DFT results

* amorphous In-Ga oxide (In:Ga = 1:5), O atom (bonded to 3 In and 1 Ga; 3.71 Å from the defect) at an O vacancy with one H 2.8 Å away (charge -1; as H on metal; the missing O was bonded to 3 Ga; the metals nearest to the vacant site are Ga at 1.5 Å, Ga at 1.7 Å, Ga at 2.2 Å, Ga at 3.2 Å and Ga at 3.3 Å): r2SCAN (remark: such values missed their lab check; a learned potential made the glass; metals trap two of the electrons, and in HSE06 such forms are almost never as stable as charge +1) ¹⁷O C_Q 3.06 MHz, EFG asymmetry parameter η 0.78
* amorphous multicomponent oxide with In, Ga and Zn cations in a mole ratio of 1:2:1, O atom (bonded to 2 Ga and 1 Zn at 1.83 to 2.03 Å), defect-free quenched configuration #6: r2SCAN with semicore states (remark: such values missed their lab check; a learned potential made the glass) ¹⁷O C_Q 4.59 MHz
* amorphous In-Ga-O with In:Ga = 1:1, O atom (bonded to 2 In and 1 Ga; 3.82 Å from the defect) at interstitial H (charge -1; as a hydroxyl; nearest metals Ga at 2.4 Å, Ga at 2.6 Å, Ga at 2.6 Å, In at 2.7 Å and In at 3.4 Å): LAK on r2SCAN geometries (remark: such values missed their lab check; a learned potential made the glass; metals trap two of the electrons, and in HSE06 such forms are almost never as stable as charge +1) ¹⁷O C_Q 3.60 MHz
* amorphous In2O3, O atom (bonded to 4 In at 2.09 to 2.26 Å), defect-free quenched configuration #7: LAK on r2SCAN geometries (remark: such values missed their lab check; a learned potential made the glass) ¹⁷O C_Q 2.35 MHz
* amorphous multicomponent oxide with In, Ga and Zn cations in a mole ratio of 3:1:2, O atom (bonded to 2 Ga and 2 Zn; 3.19 Å from the defect) at an O vacancy holding two H (charge 0; as two H on metals; the missing O was bonded to 2 In, 1 Ga and 1 Zn; nearest metals In at 2.0 Å, In at 2.2 Å, Ga at 2.3 Å, Zn at 2.8 Å and Ga at 3.3 Å): r2SCAN (remark: such values missed their lab check; a learned potential made the glass; includes a lasting rearrangement of the glass) ¹⁷O C_Q -3.96 MHz, EFG asymmetry parameter η 0.77
* amorphous multicomponent oxide with In, Ga and Zn cations in a mole ratio of 3:2:1, O atom (bonded to 3 In; 2.05 Å from the defect) at interstitial H (charge +1; as a hydroxyl; nearest metals Zn at 2.3 Å, In at 2.4 Å, In at 2.6 Å, In at 2.7 Å and In at 3.5 Å): HSE06 on r2SCAN geometries (remark: such values missed their lab check; a learned potential made the glass) ¹⁷O C_Q 5.09 MHz
* amorphous multicomponent oxide with In, Ga and Zn cations in a mole ratio of 1:3:2, O atom (bonded to 1 In and 2 Ga; 2.94 Å from the defect) at interstitial H (charge -1; as H on metal; nearest metals In at 1.8 Å, In at 2.3 Å, Ga at 2.4 Å, Ga at 2.7 Å and Ga at 3.1 Å): r2SCAN (remark: such values missed their lab check; a learned potential made the glass; usually not the lowest form at this charge; includes a lasting rearrangement of the glass) ¹⁷O C_Q 5.50 MHz, EFG asymmetry parameter η 0.10
* amorphous In-Ga-O with In:Ga = 1:2, O atom (bonded to 1 In and 2 Ga at 1.90 to 2.15 Å), defect-free quenched configuration #5: r2SCAN with semicore states (remark: such values missed their lab check; a learned potential made the glass) ¹⁷O C_Q 3.09 MHz
* amorphous Ga2O3, O atom (bonded to 3 Ga at 1.83 to 1.99 Å), defect-free quenched configuration #7: LAK on r2SCAN geometries (remark: such values missed their lab check; a learned potential made the glass) ¹⁷O C_Q 5.71 MHz
* amorphous Ga-Zn-O with Ga:Zn = 1:5, O atom (bonded to 2 Ga and 2 Zn; 2.94 Å from the defect) at interstitial H (charge +1; as a hydroxyl; nearest metals Zn at 2.5 Å, Zn at 2.5 Å, Ga at 2.7 Å, Zn at 2.9 Å and Zn at 3.3 Å): LAK on r2SCAN geometries (remark: such values missed their lab check; a learned potential made the glass; the sign means little, as η is near 1) ¹⁷O C_Q 2.61 MHz
* amorphous In-Zn-O with In:Zn = 5:1, O atom (bonded to 3 In and 1 Zn at 2.04 to 2.20 Å), defect-free quenched configuration #5: LAK on r2SCAN geometries (remark: such values missed their lab check; a learned potential made the glass) ¹⁷O C_Q 1.67 MHz
* amorphous Ga-Zn oxide (Ga:Zn = 2:1), O atom (bonded to 2 Ga and 1 Zn at 1.84 to 1.96 Å), defect-free, quenched sample 5: r2SCAN with semicore states (remark: such values missed their lab check; a learned potential made the glass) ¹⁷O C_Q 5.33 MHz
* amorphous In-Zn-O with In:Zn = 1:2, O atom (neighbours Zn at 1.97 Å (which has 4 O), Zn at 2.08 Å (5 O), In at 2.17 Å (6 O), Zn at 2.37 Å (4 O); 2.57 Å from the defect) at interstitial H (charge -1; as H on metal; nearest metals Zn at 1.6 Å, In at 1.8 Å, Zn at 2.3 Å, Zn at 3.3 Å and In at 3.4 Å): HSE06 on r2SCAN geometries (remark: such values missed their lab check; a learned potential made the glass; usually not the lowest form at this charge) ¹⁷O C_Q -3.12 MHz, EFG asymmetry parameter η 0.83
* amorphous In-Ga-O with In:Ga = 2:1, O atom (bonded to 3 In and 1 Ga; 3.17 Å from the defect) at interstitial H (charge -1; as H on metal; nearest metals In at 1.9 Å, In at 2.3 Å, Ga at 3.0 Å, Ga at 3.1 Å and In at 3.2 Å): HSE06 on r2SCAN geometries (remark: such values missed their lab check; a learned potential made the glass; usually not the lowest form at this charge) ¹⁷O C_Q -2.79 MHz
* amorphous multicomponent oxide with In, Ga and Zn cations in a mole ratio of 1:4:1, O atom (bonded to 1 Ga and 3 Zn; 3.67 Å from the defect) at interstitial H (charge +1; as a hydroxyl; nearest metals Ga at 2.3 Å, Ga at 2.4 Å, Ga at 2.7 Å, Ga at 3.0 Å and Ga at 3.0 Å): r2SCAN (remark: such values missed their lab check; a learned potential made the glass; the sign means little, as η is near 1) ¹⁷O C_Q 3.42 MHz, EFG asymmetry parameter η 0.99
* amorphous Ga-Zn oxide (Ga:Zn = 1:1), O atom (bonded to 2 Ga and 1 Zn; 2.94 Å from the defect) at an O vacancy (charge 0; the missing O was bonded to 1 Ga and 3 Zn; nearest metals Zn at 1.6 Å, Ga at 1.6 Å, Zn at 1.8 Å, Ga at 3.0 Å and Zn at 3.0 Å): r2SCAN (remark: such values missed their lab check; a learned potential made the glass) ¹⁷O C_Q 5.65 MHz, EFG asymmetry parameter η 0.88